First-principles data

## intermetallic Hf2MnIn in P4/mmm, no. 123
PET-OMat-S (machine-learned potential) results
remark: without LO-TO splitting
maximum zone-center phonon frequency (no LO-TO splitting): 190 cm⁻¹

## Ir2As2TeSe in P21, no. 4
MACE-MPA-0 (machine-learned potential) results
formation energy per atom: -0.5 eV atom⁻¹

## cesium europium sulfide CsEuS2 in R-3m, no. 166, (11-20) facet, film thickness 4.1 Å
DFT (PBEsol) results
total magnetic moment per atom: 1.5 μB/atom

## CdHgSSe in Cm, no. 8, neutral Se vacancy (VSe) (next to 1 Cd and 3 Hg), 32-atom supercell
DFT (PBEsol) results
calculated widest band gap in the vicinity of the Fermi level: 0.616 eV
calculated gap between the highest occupied and lowest unoccupied levels: 0.616 eV

## CuGa2PS2 in I-4m2
DFT (PBEsol) results
C44: 54.23 GPa
ν_VRH: 0.293
isotropic aggregate V_P: 5.696 km/s
transverse sound velocity v_t of the polycrystalline aggregate: 3.083 km/s
Debye temperature from elastic wave velocities: 384.5 K

## TlSe-type In0.5Ga0.5Te, Cu substituting for Ga (CuGa), 1 of 8 replaced
PET-OMat-S (machine-learned potential) results
substitution energy E_sub: 1.3 eV

## rubidium potassium beryllium arsenide Rb2K2BeAs2 in R-3m, no. 166, (11-20) facet, film thickness 14.2 Å
WC results
VBM depth below vacuum: 2.5 eV

## BaPdI4O12 in P1, no. 1, Sn substituting for I (SnI) (site 3 of 4), dopant: Sn, 25%
DFT (PBEsol) results
remark: doubtful
relative change in volume per atom: -5.579 %